DFT results

Compound & Symmetry & Theory & Highest polar longitudinal frequency [cm-1] \\
\hline
1:2 ordered perovskite Nb2CaBa3O9 & - & DFT (r2SCAN) & 820 \\
NbTiO4 & I4_1md, no. 109 & PBEsol+U & 793 \\
K2Hf2O5 & Pnna & DFT (r2SCAN) & 773 \\
Sr4Sn3O10 & I4/mmm & DFT (r2SCAN) & 783 \\
Mg2CdS3 & Fdd2 & DFT (r2SCAN) & 407 \\
ZnAg6F8 & R-3, no. 148 & DFT (r2SCAN) & 392 \\
CaAsF7 & P-1, no. 2 & DFT (r2SCAN) & 784 \\
Li2NaBP2O8 & P-1, no. 2 & DFT (r2SCAN) & 1286 \\
Ca2AsI & R-3m, no. 166 & r2SCAN and r2SCAN+rVV10 & 259 \\
Ba7Ti2Ta4O21 & R-3m & DFT (r2SCAN) & 867 \\
RuNiLa2O6 & P2_1/c, no. 14 & PBEsol+U & 653 \\
VLaSrO4 & I4mm, no. 107 & r2SCAN+U and HSE06 & 751 \\